First-principles data

Q: What does transition-state theory on optB88-vdW//r2SCAN+rVV10 (no better than guessing on published processes) give for the initial uptake of bis(tert-butylimido)bis(dimethylamido)molybdenum after the inhibitor 3-hexyne (100 Pa; a full layer wherever it stays) on bare Mo(110) versus amorphous Si3N4 with 4.3 NH2 and 4.3 NH per nm² (precursor at 10 Pa) (remark: r2SCAN+rVV10 missed its lab check on sticking probabilities; first steps on ideal surfaces, not a film's selectivity; one patch of a glass that a learned potential made; the slab has a lower form; this approach missed its lab check on selectivity; uptake on Mo(110) is rough)?
A: The orders of magnitude by which uptake on Mo(110) is faster than on Si₃N₄ at 150 °C is -42.0, the orders of magnitude by which uptake on Mo(110) is faster than on Si₃N₄ at 250 °C is -34.4 and the orders of magnitude by which uptake on Mo(110) is faster than on Si₃N₄ at 350 °C is -29.2.